Simulation summary

- clean (11-20) AlN, reaction B(C2H5)3(g) → B(C2H5)2* + C2H5* (dissociative adsorption; B(C2H5)2 goes to the N atom and C2H5 to the Al atom) at two bonded surface atoms (bare Al and bare N), slab area 1.07 nm² per cell: r²SCAN+rVV10 (remark: this method missed its lab check on barriers) ΔE‡ relative to the adsorbed reactants 0.51 eV, transition state energy E_TS referenced to the non-interacting reactants -1.71 eV, backward energy barrier 0.40 eV
- N adsorbed on clean Si(100)-p(2×2) with tilted dimers, 6.8 atoms/nm², reaction NH3(g) → N(surface) + 3/2 H2(g), 1.18 nm^2 surface supercell: RPBE//r²SCAN+rVV10 (remark: r2SCAN+rVV10 missed its lab check on metals; a rebuilt layer, which a real surface needn't reach) average reaction energy from zero to this coverage -0.02 eV